DFT results

[GGA-PBE] tetragonal ordered In0.5Ga0.5Te [P4/mmm]: density of electronic states g(E) within roughly 0.4 eV on either side of the Fermi level = 0.443 states/eV per atom
[revPBE] orthorhombic Ga1 N3 Sc2 [Immm], (010) surface, 6.7-Å-thick slab: IP = 4.0 eV
[DFT-LDA] orthorhombic TiSiO4 (titanium orthosilicate) [Cmmm], (100) surface, 9.4-Å-thick slab: IP = 7.8 eV
[HSE06@PBE] low quartz (silica), (0001) surface, 7.4-Å-thick slab: IP = 9.8 eV; vs lab value: SiO2 (amorphous): ionisation energy = 9.4 eV
[PET-MAD-S 1.6 (machine-learned potential)] tetragonal Ag2 As2 Ba1 [I4/mmm], (100) surface, 9.0-Å-thick slab: surface energy γ = 0.8 J m-2
[PBE+D3(BJ)] monoclinic ordered Hf0.5Zr0.5STe [Pm], freestanding sheet, 2 monolayers (remark: doubtful): electron work function = 4.9 eV
[DFT-LDA] chalcopyrite CuInSe2 [I-42d], (110) surface, 4.1 Å film (remark: doubtful: it includes the strain energy of another functional's geometry): surface energy γ = 0.5 J m-2
[GGA-PBE] hexagonal Hf1 N2 W1 [P-6m2], (11-20) surface, 5.9-Å-thick slab: surface energy γ = 2.4 J m-2
[GGA-PBEsol] monoclinic Hf1 N4 Si2 [P21/m]: average volume per atom = 12 Å³ per atom
[MACE-MPA-0 (machine-learned potential)] Hf1 S2 Ta1 Te2, neutral Hf-site vacancy in a sheet, relative to the pure elements, supercell of 36 atoms: E_f = 3.5 eV
[WC] orthorhombic MgGeN2 [Pna21], (100) surface, 10.9 Å film: IP = 4.6 eV
[GGA-PBE] orthorhombic ordered Sn0.5Si0.5O2 [Cmmm], (010) surface, 16.1-Å-thick slab: electron affinity (EA) = 5.6 eV